DD-r2SCAN gives N in an interstitial position in ordered Hf$_{0.5}$Zr$_{0.5}$O$_2$ (Pc) (total magnetization (μB): 1 for q = -2, 0 for q = -3) (remark: one charge is never the lowest (negative U); the same atoms are lower as another defect) a (3-/2-) level relative to the valence band maximum of 3.18 eV and a (3-/2-) level's depth below the conduction band minimum of 3.15 eV.

PBE0-D3(BJ) on r2SCAN+rVV10 geometries gives the reaction Si-O + HCl → Si-Cl + H-O of one molecule with one Si-O bond in amorphous SiO2 of low density (at one 1.62 Å bond picked for a low transition state, with the attacked Si bonded to 4 O, and the leaving O to 2 Si at an angle of 123° to the bond) (remark: not checked against measurements; the glass is a bond-switching model) an E(pre-reaction complex) − E(empty glass) − E(free molecule) of -0.36 eV.

HSE06-D3(BJ)//r2SCAN+rVV10 gives the reaction Si-N-H* + AlMe3 → Si-N-AlMe2* + CH4 (next cycle's ligand exchange; following N-H* + SiCl4 → N-SiCl3* + HCl and then N-SiCl3* + NH3 → N-SiCl2(NH2)* + HCl and then N-SiCl2(NH2)* + NH3 → N-SiCl(NH2)2* + HCl and then N-SiCl(NH2)2* + NH3 → N-Si(NH2)3* + HCl; the grafted Si is bonded to one NH of the surface) on β-Si3N4(0001) with 6.0 NH2 and 6.0 NH per nm² (1.50 nm² cell) a position of the reacted slab's lowest empty electronic state relative to E$_{vac}$ after release of any product gas of -0.99 eV.

RPBE//rev-vdW-DF2 predicts that RuOF₄* → RuF₄* + O* on Ru(0001) precovered with 9.8 O/nm² (1.02 nm² cell) has a TS energy vs. gas-phase reactant of 0.58 eV and a transition-state energy relative to that on the clean surface, both referenced to the gas phase of 3.52 eV.

r²SCAN predicts that W diffusion by exchange with a vacancy in Al$_3$Ru$_2$ (I4/mmm) (substituting for Ru, as a complex with a vacant Ru site) has a local magnetic moment on W in the transition state of 0 μB, a relaxation volume ΔV$_{rel}$ at the transition state of 9.3 Å^3, a shortest W-Al interatomic distance at the saddle point of 2.61 angstrom and a shortest W-Ru interatomic distance at the saddle point of 2.68 angstrom.

r2SCAN with semicore states predicts that an O atom (bonded to 3 In and 1 Zn at 2.04 to 2.21 Å) in amorphous In-Zn-O with In:Zn = 2:1 (sample 8, generated by quenching, no defect introduced) (remark: such values missed their lab check; a learned potential made the glass) has a ¹⁷O QCC (C_Q) of -2.42 MHz.

r2SCAN+rVV10//rev-vdW-DF2 predicts that Mo(CO)₆ adsorbed on Si-terminated tetragonal MoSi₂(112) precovered with 3.6 N(CH₃)₂ per nm² (1.65 nm² cell) (remark: the same calculation in rev-vdW-DF2 missed its lab check on clean surfaces) has an adsorbate binding energy (negative = attractive) of -0.48 eV.

RPBE//rev-vdW-DF2 gives the reaction Ir(CH2CHCHCH2)(Cp)* → Ir(Cp)* + CH2CHCHCH2* on Ir(111) precovered with 7.4 O per nm² (1.61 nm² cell) (remark: DFT didn't follow the whole path) a TS energy vs. gas-phase reactant of 1.39 eV.